compound, symmetry, system, method, remark, result, observed
AlVBa₃O₆, "C2/c, No. 15", -, r²SCAN, -, largest atomic spin magnetic moment 1.800 μ_B, -
Ta₂Ni₂SrO₇, "I4/mmm, No. 139", -, PBE+U, -, largest atomic spin magnetic moment 0.970 μ_B, -
Ti₂Cr₂AgCuS₈, "Imm2, No. 44", "ε = +3% along [100], all other strain components zero", PBEsol, -, largest atomic spin magnetic moment 2.738 μ_B; strain-induced change in total energy 6.644 meV per atom; uniaxial stress (tension positive) 4.137 GPa, -
Al₂TiLaO₆, "Imm2, No. 44", -, r²SCAN, -, largest atomic spin magnetic moment 0.907 μ_B, -
AuCo2Sn, P-6m2, spins alternating (0001) planes, PBE, -, largest atomic spin magnetic moment 0.000 μ_B, -
VPbOF₄, "Fdd2, No. 43", -, PBE+U, -, largest atomic spin magnetic moment 1.050 μ_B, -
MnCdAsCl, "P-6m2, No. 187", -, LAK, -, largest atomic spin magnetic moment 4.513 μ_B, -
KCrH3, Pm-3m, -, PBE, -, largest atomic spin magnetic moment 3.405 μ_B, -
Ga₂Cr₂BaO₇, "C2/c, No. 15", -, r²SCAN, -, largest atomic spin magnetic moment 2.870 μ_B, -
κ-AlCo3C, Pm-3m, on the lattice of MgCo3C, PBE, -, largest atomic spin magnetic moment 0.000 μ_B, -
rhodochrosite (MnCO3), R-3c, +1% uniaxial strain along [11-20], PBE+U, -, largest atomic spin magnetic moment 4.667 μ_B, "unstrained MnCO3 (calcite, R-3c): ordered moment 5 μB (for Mn)"
MoZrBa₂O₆, "Fm-3m, No. 225", -, PBEsol, doubtful, largest atomic spin magnetic moment 0.409 μ_B, -
Mn₂OSe, "R-3m, No. 166", -, r²SCAN, -, largest atomic spin magnetic moment 4.241 μ_B, -
alpha-CoSO₄, -, (100) in-plane biaxial strain of +2.4%, r²SCAN, -, largest atomic spin magnetic moment 2.737 μ_B; strain-induced change in total energy 3.776 meV per atom; mean biaxial stress (tension positive) 2.707 GPa, "unstrained CoSO4 (CrVO4 type, Cmcm): ordered moment 3.3 μB (for Co)"
SnVS₄, "P3m1, No. 156", "+1% equibiaxial strain in (0001), other strain components zero", LDA, -, largest atomic spin magnetic moment 1.014 μ_B, -
MnLa₂Si₂, "Pbam, No. 55", -, PBE, -, largest atomic spin magnetic moment 3.600 μ_B, -